DFT results

r2SCAN+rVV10 gives K₂PdTe₂ in #71 a formation enthalpy of -0.90 eV atom⁻¹.

HSE06 gives SrCaZnBiAs in #36 a formation enthalpy of -0.94 eV atom⁻¹.

r2SCANh gives LaScH₆ in #148 a formation enthalpy of -0.52 eV atom⁻¹.

r2SCAN+rVV10 predicts that K₂NbO₃F in #107 has a formation enthalpy of -2.87 eV atom⁻¹.

r2SCAN+rVV10 gives BaSrTiSnO₆ in #25 a formation enthalpy of -3.02 eV atom⁻¹.

r2SCAN predicts that Li₂InPb₂ in #139 has a formation enthalpy of -0.22 eV atom⁻¹.

r2SCAN+rVV10 gives lanthanum tritelluride (LaTe₃) in #63 a formation enthalpy of -1.25 eV atom⁻¹.

Measurements on AgNO3 (Pbca) find a formation enthalpy of -129 kJ/mol. r2SCAN+D4 predicts that silver(I) nitrate (AgNO₃) in #161 has a formation enthalpy of -0.32 eV atom⁻¹.

r2SCAN gives RhPdAl₂ in #225 a formation enthalpy of -0.97 eV atom⁻¹.

r2SCAN+rVV10 predicts that Ra₂LaI₂Br₅ in #11 has a formation enthalpy of -2.27 eV atom⁻¹.

r2SCAN predicts that MgHfH₄ in #166 has a formation enthalpy of -0.40 eV atom⁻¹.

r2SCAN predicts that PbZr₂GeO₈ in #121 has a formation enthalpy of -2.53 eV atom⁻¹.